formula & space group & functional & remark & bulk modulus B [GPa] & experiment \\
\hline
Zr$_3$Rh$_4$Ni & P4/mmm, No. 123 & PET-OMat-S (machine-learned potential) & - & 160 & - \\
Al2SeS & R3m & PET-OMat-S+D3(BJ) (machine-learned potential) & - & 31 & - \\
HgZn3Te4 & I-42m & PBEsol & - & 48 & - \\
Y$_4$SnGeSe$_2$ & P2/m, No. 10 & PET-OMAD-S (machine-learned potential) & - & 67 & - \\
Ti2Ir2Co2ZnGa & P-4m2 & PBEsol & - & 223 & - \\
Nb$_4$MoGa & P4/mcc, No. 124 & r2SCAN & - & 174 & - \\
HgZn$_3$SeTe$_3$ & Amm2, No. 38 & PET-OMat-S (machine-learned potential) & - & 41 & - \\
AuAlS$_2$ & P4$_2$/m, No. 84 & HSE06 & - & 8 & - \\
SrZn$_2$O$_3$ & Immm, No. 71 & HSEsol & - & 142 & - \\
Ba2AlNbO6 & Fm-3m & SevenNet-0+D3(BJ) (machine-learned potential) & - & 157 & - \\
FePt$_6$Pd & P4/mmm, No. 123 & MACE-MPA-0 (machine-learned potential) & - & 238 & - \\
rock-salt CaO & Fm$\bar{3}$m, No. 225 & rev-vdW-DF2 & - & 113 & bulk modulus 113 GPa (lime, 298 K) \\
Co$_4$CuAl$_3$ & R$\bar{3}$m, No. 166 & SevenNet-l3i5 (machine-learned potential) & - & 198 & - \\
Cu5AgNi2 & I4/mmm & PBEsol & - & 173 & - \\
TaNbWMo & P4$_2$22, No. 93 & PET-OMat-S (machine-learned potential) & - & 225 & - \\
CaIn$_2$O$_4$ & Fd$\bar{3}$m, No. 227 & BEEF-vdW & - & 116 & - \\
TiW$_2$ & P6$_3$/mmc, No. 194 & EAM (force field) & - & 174 & - \\
FePtAl$_2$ & P4/mmm, No. 123 & PBEsol & - & 201 & - \\
AgInSn & C2/m & PET-OMat-S (machine-learned potential) & doubtful: it relaxed to a cell whose proportions differ from the given one's by over 8% & 42 & - \\
MnFeRhGe & F-43m & PBEsol & - & 230 & - \\
Sc5PdGa4 & P4/mmm & PBEsol & - & 91 & - \\
CaAuCdGe$_2$ & I$\bar{4}$m2, No. 119 & MACE-MPA-0 (machine-learned potential) & - & 63 & - \\
CrFe$_2$Ni$_5$ & I4/mmm, No. 139 & PET-OMat-S (machine-learned potential) & - & 172 & - \\
MgSc$_2$O & R$\bar{3}$m, No. 166 & HSE12 & - & 84 & - \\